Calculated properties

[PET-OMat-S (machine-learned potential)] MgSn3N4 in Pm-3m: lowest Γ-point phonon frequency excluding acoustic modes (imaginary reported as negative) = 96.89 cm⁻¹
[DFT (r2SCAN)] Y6Al3O2 in No. 139: bulk elastic modulus = 69 GPa